Computed values

## TiVSi4 (P2/c)
DFT-PBE results
DOS near E_F (about ±0.4 eV): 0.369 states/eV per atom

## (100) PbFBr surface (P4/nmm), 4.1 Å thick
rev-vdW-DF2 results
remark: doubtful: it includes the strain energy of another functional's geometry
E_surf: 0.30 J m-2

## TaSnS4 (P2/m), free-standing 2D crystal, number of layers: 1
DFT (LDA) results
work function Φ: 5.69 eV

## wurtzite SiGe (P63mc), neutral Ge vacancy, 48-atom cell, Ge-rich
DFT-PBEsol results
remark: doubtful: it includes the strain energy of another functional's geometry
E_form: 3.48 eV

## ordered GeAs0.5P0.5, Si on the As site (site 3 of 3) in a sheet, x_Si = 11.1%
DFT-PBE results
remark: doubtful
E_vac − E_VBM: 5.37 eV

## AgBiPCl, sheet, under +1% of biaxial strain in its plane
DFT-HSE06 results
remark: doubtful
conduction band minimum below the vacuum level: 3.65 eV

## TiRuO4, film with its surfaces parallel to the (010) planes, thickness ≈ 13 Å, indexed as {110} in the underlying tetragonal cell
DFT-r2SCAN results
remark: doubtful
work function Φ: 5.92 eV

## ZrSSe (P-6m2)
PBE+D3(BJ) results
lattice constant a: 3.594 Å
cell parameter along the c axis: 12.20 Å